Simulation summary

Within HSE06, an O vacancy with added 2 H near the interface of amorphous SiO2 on amorphous InGaZnO4 (0.3 Å into the amorphous SiO2 from interface 1) (remark: one site in one model; a metastable level; this method missed its lab check) is found to have a trap energy ET − EV for the +1/0 transition, with respect to the a-InGaZnO4 valence band of 0.88 eV.